First-principles data

ωB97M-V//r2SCAN+rVV10 gives the ligand transfer F* + Si(CH3)3(NMe2) → NMe2* + SiF(CH3)3, which hands NMe2 to a top Si atom (originally bonded to 3 O and 1 F) on α-cristobalite SiO2(101), θ(F) = 4.9 nm⁻² (periodic surface cell, 1.63 nm² in area) (remark: r2SCAN+rVV10 missed its lab check on barriers) an activation barrier (from the adsorbed state) of 1.21 eV, a transition-state energy (relative to the separated reactants) of 0.57 eV, a reverse barrier (from the adsorbed products) of 1.46 eV and an overall barrier (largest rise from any state to a later one, desorption included) of 1.21 eV. rev-vdW-DF2//r2SCAN+rVV10 predicts that the reaction N-H* + AlCl3 → N-AlCl2* + HCl on amorphous Si3N4 with 4.3×10¹⁴ cm⁻² NH2 and 4.3×10¹⁴ cm⁻² NH (1.16 nm² of surface per supercell) (remark: r2SCAN+rVV10 missed its lab check on barriers; its edge-sharing tetrahedra may be unusually reactive; one patch of a glass that a learned potential made; the slab has a lower form) has an activation barrier (from the adsorbed state) of 1.00 eV and a transition-state energy (relative to the separated reactants) of -1.34 eV. optB88-vdW//r2SCAN+rVV10 predicts that the reaction EtOH → OEt* + H* (by O-H scission; EtOH = ethanol) on Cu2O(100) with 5.6 bridging OH per nm² (a model of copper's native oxide) (1.43 nm² cell) (remark: r2SCAN+rVV10 missed its lab check on barriers) has an activation barrier (from the adsorbed state) of 0.69 eV and a transition-state energy (relative to the separated reactants) of -0.07 eV. ωB97M-V//r2SCAN+rVV10 predicts that the reaction O-H* + GaMe3 → O-GaMe2* + CH4 (first ligand exchange) on mixed OH- and H-terminated Ge(100)-(2×1), one of each on every dimer, OH all on one side of the dimer row (slab model with a 1.28 nm² lateral cell) (remark: r2SCAN+rVV10 missed its lab check on barriers) has an activation barrier (from the adsorbed state) of 1.21 eV, a transition-state energy (relative to the separated reactants) of 0.12 eV, a reverse barrier (from the adsorbed products) of 1.61 eV and an overall barrier (largest rise from any state to a later one, desorption included) of 1.21 eV. RPBE//r2SCAN+rVV10 gives the reaction O-H* + O-HfCl3* → (O)2HfCl2* + HCl (later ligand exchange; following O-H* + HfCl4 → O-HfCl3* + HCl; the grafted Hf is bonded to two O and one OH of the surface) on m-ZrO2(001) surface hydroxylated with 7.5 bridge-bonded OH per nm² (slab model with a 1.07 nm² lateral cell) (remark: r2SCAN+rVV10 missed its lab check on barriers; a lower path may exist; the saddle may be that of another motion) an activation barrier of 1.61 eV, a reverse barrier (from the adsorbed products) of 0.10 eV and an overall barrier (largest rise from any state to a later one, desorption included) of 1.61 eV. rev-vdW-DF2//r2SCAN+rVV10 gives the reaction SiH4(g) + H* → SiH3* + H2(g) (exchange with a surface group; the molecule's Si atom gives one of its own H atoms to the leaving group, and takes the surface's) at a surface Si atom on H-terminated Si(001)-(2×1) with one subsurface Ge atom directly below the reaction site (slab model with a 2.36 nm² lateral cell) (remark: not checked against measurements; a lower path may exist) an activation barrier (from the adsorbed state) of 2.29 eV, a transition-state energy (relative to the separated reactants) of 2.09 eV, a reverse barrier (from the adsorbed products) of 2.33 eV and an overall barrier (largest rise from any state to a later one, desorption included) of 2.29 eV. RPBE//r2SCAN+rVV10 gives the reaction C5H5* + H* → CpH (ligand's removal by adsorbed hydrogen; following CpH → C5H5* + H*) on clean Rh(111) (slab model with a 0.99 nm² lateral cell) (remark: not checked against measurements; its electronic state is in doubt; r2SCAN+rVV10's magnetism here may be an artefact) an activation barrier of 0.86 eV, a reverse barrier (from the adsorbed products) of 0.31 eV and an overall barrier (largest rise from any state to a later one, desorption included) of 1.27 eV. optB88-vdW//r2SCAN+rVV10 predicts that the reaction [C6H6N]* + Mo(PhEt)2 → [C6H6N]Mo(PhEt)* + PhEt (Mo(PhEt)2 = bis(ethylbenzene)molybdenum) at a full inhibitor layer of aniline (bound by aniline → C6H6N* + ½ H2; 4.5 per nm²) on TiN (100), bare (1.78 nm² of surface per supercell) (remark: not checked against measurements; from a constrained structure, not a true saddle) has an activation barrier (from the adsorbed state) of 6.25 eV. r2SCAN+rVV10 gives the reaction In-O + H2O → In-OH + H-O of one molecule with one In-O bond in InGaZnO4 in non-crystalline form (at one 2.27 Å bond picked as typical, with the attacked In bonded to 6 O, and the leaving O to 2 Ga, 1 Zn and 1 In at angles of 95°, 96° and 96° to the bond) (remark: barely checked against measurements; a learned potential made the glass; other bonds change too; probably about 0.2 eV too low, to judge by coupled cluster on molecules; the search is unsure in glasses with a metal; includes the molecule's move from another atom, where it may react more easily; the attacked bond doesn't fully break; a higher saddle may lie on the way) an activation barrier (from the molecule's lowest state beside the bond) of 0.99 eV. RPBE//r2SCAN+rVV10 predicts that the etch step Br2(g) → Br (on 1 O and 2 Sr) + Br (on 2 Sr) (Br2 breaking its Br-Br bond) on SrO termination of the clean tetragonal SrTiO3(001) surface (periodic surface cell, 1.21 nm² in area) (remark: not checked against measurements) has an activation barrier (from the start of the path) of 0.00 eV, a transition-state energy (relative to the separated reactants) of -1.20 eV, a reverse barrier of 0.13 eV and an overall barrier (largest rise from any state to a later one) of 0.00 eV. RPBE//r2SCAN+rVV10 gives the reaction HfCpCl3 → C5H4Cl3Hf* + H* (by C-H scission; HfCpCl3 = trichloro(cyclopentadienyl)hafnium) on clean Ru(0001) (1.01 nm² of surface per supercell) (remark: r2SCAN+rVV10 missed its lab check on barriers; the adsorbed molecule has a nearly broken bond) an activation barrier (from the adsorbed state) of 1.15 eV. HSE06-D3(BJ)//r2SCAN+rVV10 gives the etch step (*Si)SiH2Cl → *SiCl + SiH2(g) (SiH2 leaving) on H-terminated Si(111) (one H per surface Si atom) (simulation box with 1.15 nm² in-plane area) (remark: r2SCAN+rVV10 missed its lab check on barriers; a lower path may exist; the products lie above the transition state; the saddle covers only part of the step; the saddle may be that of another motion) an activation barrier of 2.36 eV and an overall barrier (largest rise from any state to a later one, desorption included) of 3.01 eV. rev-vdW-DF2//r2SCAN+rVV10 gives the etch step Cl2(g) → Cl (on 1 Hf and 1 O) + Cl (on 2 Hf) (Cl2 breaking its Cl-Cl bond) on bare monoclinic HfO2(001) (1.06 nm² cell) (remark: not checked against measurements; a barrierless path may exist; a higher saddle may lie on the way; the saddle covers only a later part of the step; the saddle may be that of another motion; the surface is metastable, as it has a lower form) an activation barrier (from the start of the path) of 0.14 eV, a transition-state energy (relative to the separated reactants) of -1.13 eV and an overall barrier (largest rise from any state to a later one) of 0.14 eV. HSE06-D3(BJ)//r2SCAN+rVV10 predicts that the reaction HCl(g) → Cl* + H* (dissociative adsorption) at the two atoms of one dimer (bare As and bare As) on pristine GaAs(001) c(4×4)β (middle dimer of the dimer group, 1.28 nm² slab cell) (remark: r2SCAN+rVV10 missed its lab check on barriers) has an activation barrier (from the adsorbed state) of 0.96 eV, a transition-state energy (relative to the separated reactants) of 0.73 eV, a reverse barrier of 0.19 eV and an overall barrier (largest rise from any state to a later one) of 0.96 eV. r2SCAN+rVV10 predicts that the reaction AsH3(g) → AsH2* + H* (dissociative adsorption; AsH2 goes to the Ga atom and H to the As atom) at two bonded surface atoms (bare Ga and bare As) on clean (110)-oriented Al0.5Ga0.5As surface (slab model with a 1.36 nm² lateral cell) (remark: this method missed its lab check on barriers; one random arrangement of the alloy) has an activation barrier (from the adsorbed state) of 1.21 eV, a transition-state energy (relative to the separated reactants) of 0.54 eV and a reverse barrier of 1.24 eV. RPBE//r2SCAN+rVV10 gives the reaction NH2* + H* → NH3(g) (recombinative desorption) at two neighbouring top atoms (Ga-NH2 and Ga-H) on GaN (0001) (otherwise H-covered, in-plane strain: +3.0%) (0.75 ML H coverage, 1.11 nm² surface cell) (remark: r2SCAN+rVV10 missed its lab check on barriers) an activation barrier of 1.16 eV, a reverse barrier (from the adsorbed products) of 0.59 eV and an overall barrier (largest rise from any state to a later one, desorption included) of 1.70 eV. rev-vdW-DF2//r2SCAN+rVV10 predicts that the reaction O-H* + Sn(NMe2)4 → O-Sn(NMe2)3* + HNMe2 (first ligand exchange) on hydroxylated rutile-phase SnO2(110) bearing 4.7 terminal and 4.7 bridging OH groups per nm² (slab model with a 1.29 nm² lateral cell) (remark: r2SCAN+rVV10 missed its lab check on barriers; a barrierless path may exist; sensitive to the slab's thickness) has an activation barrier (from the adsorbed state) of -0.11 eV and a transition-state energy (relative to the separated reactants) of -0.92 eV. r2SCAN+rVV10 predicts that the reaction C2H5O* → C2H4O + H* at a full inhibitor layer of ethanol (bound by EtOH → C2H5O* + ½ H2; 4.2 per nm²) on clean Pt(111) (1.67 nm² of surface per supercell) (remark: this method missed its lab check on layers' densities and losses; other bonds change too) has an activation barrier of 0.96 eV, a reaction energy (to the adsorbed products) of 0.82 eV, a reaction energy (to the separated products) of 1.56 eV and a desorption energy of the gaseous product of 0.74 eV. r2SCAN+rVV10 predicts that the reaction O-H* + AlMe2(OiPr) → O-AlMe(OiPr)* + CH4 (first ligand exchange) on hydroxylated (0001) surface of α-Al2O3 with a bridging OH density of 15.3 nm⁻² (slab model with a 1.37 nm² lateral cell) (remark: this method missed its lab check on barriers) has an activation barrier (from the adsorbed state) of 0.76 eV, a transition-state energy (relative to the separated reactants) of -1.47 eV and a reverse barrier (from the adsorbed products) of 1.30 eV. ωB97M-V//r2SCAN+rVV10 predicts that the ligand transfer F* + HCOOH → HCOO* + HF, which hands HCOO to a top Zn atom (originally bonded to 4 F and 1 O) on fluorinated ZnO(10-10) in the wurtzite structure, 11.9×10¹⁴ F/cm² (periodic surface cell, 1.34 nm² in area) (remark: r2SCAN+rVV10 missed its lab check on barriers; a lower path may exist; the surface is metastable, as it has a lower form) has an activation barrier (from the adsorbed state) of 0.61 eV, a transition-state energy (relative to the separated reactants) of -0.51 eV, a reverse barrier (from the adsorbed products) of 0.10 eV and an overall barrier (largest rise from any state to a later one, desorption included) of 0.97 eV. rev-vdW-DF2 on r2SCAN+rVV10 geometries predicts that the reaction Si-O + H2O → Si-OH + H-O of one molecule with one Si-O bond in amorphous MgSiO3 (at one 1.62 Å bond picked as typical, with the attacked Si bonded to 4 O, and the leaving O to 2 Si at an angle of 122° to the bond) (remark: barely checked against measurements; a learned potential made the glass; other bonds change too; probably about 0.2 eV too low, to judge by coupled cluster on molecules; the search is unsure in glasses with a metal; the highest of 2 saddles; includes the molecule's move from another atom, where it may react more easily; the attacked bond doesn't fully break) has an activation barrier (from the molecule's lowest state beside the bond) of 1.53 eV. rev-vdW-DF2//r2SCAN+rVV10 predicts that the reaction RuCp2 → Ru(C5H5)* + C5H5* (RuCp2 = bis(cyclopentadienyl)ruthenium) on amorphous WO3 with 4.1 OH per nm² (a model of tungsten's native oxide) (1.46 nm² cell) (remark: r2SCAN+rVV10 missed its lab check on barriers; from a constrained structure, not a true saddle; one patch of a glass that a learned potential made) has an activation barrier (from the adsorbed state) of 3.66 eV and a transition-state energy (relative to the separated reactants) of 2.79 eV. RPBE//r2SCAN+rVV10 gives the reaction SiHCl3(g) → SiHCl2* + Cl* (dissociative adsorption; SiHCl2 goes to the As atom and Cl to the Si atom) at the two atoms of one dimer (bare Si and bare As) on otherwise H-covered Si(001) with a (2×1) reconstruction (slab model with a 2.36 nm² lateral cell) (remark: r2SCAN+rVV10 missed its lab check on barriers) an activation barrier (from the adsorbed state) of 1.17 eV, a transition-state energy (relative to the separated reactants) of 1.40 eV, a reverse barrier of 0.91 eV and an overall barrier (largest rise from any state to a later one) of 1.40 eV. r2SCAN on r2SCAN+rVV10 geometries predicts that the reaction Si-N + H2O → Si-OH + H-N of one molecule with one Si-N bond in amorphous SiCN:H dielectric whose H atomic fraction is 21% (represented by Si46N32C26H28) (arithmetic mean across 3 typical bonds) (remark: barely checked against measurements; the glass is a bond-switching model; this glass's gap and easiest reactions may be those of defects; probably about 0.2 eV too low, to judge by coupled cluster on molecules; many such bonds gave no path; at some sites the attacked bond doesn't fully break; at some sites a higher saddle may lie on the way; at some sites it includes the molecule's move from another atom, where it may react more easily) has an activation barrier (from the molecule's lowest state beside the bond) of 1.81 eV.